* BaN3Cl (space group P21/m), (010) surface, 6.7 Å film: HISS theoretical bandgap 5.79 eV
* Mn3Co4Ga (space group I4/mmm): DFT-PBEsol (remark: doubtful: it relaxed to a cell whose proportions differ from the given one's by over 8%) N(E) within ~0.4 eV of EF 0.690 states/eV per atom, spin polarization near the Fermi level 74.64 %, largest single-site spin moment (m_max) 2.863 μB